Calculated properties

Task: estimate the HSE12s result for chalcopyrite ZnSiP2 (-3% uniaxial deformation along [110]).
Answer: theoretical lowest direct bandgap 1.963 eV, strain energy 8.291 meV/atom and longitudinal stress in uniaxial tension (+) or compression (−) -4.700 GPa
When unstrained ZnSiP2 (I-42d) is measured, the smallest direct gap is 3.03 eV (80 K, thermoreflection).

Task: estimate the r2SCAN+D3(BJ) result for Zr4S2Te5Se (P1).
Answer: ΔEf -1.3 eV/atom

Q: What does r2SCAN give for CsNdO2 (R-3m) (pressure: 8 GPa)?
A: The lowest zone-center optical phonon frequency (negative if imaginary) is 58.47 1/cm.

Q: What does LDA give for SrO2 (Immm) (at the lattice parameters of CaO2)?
A: The theoretical lowest direct bandgap is 2.088 eV.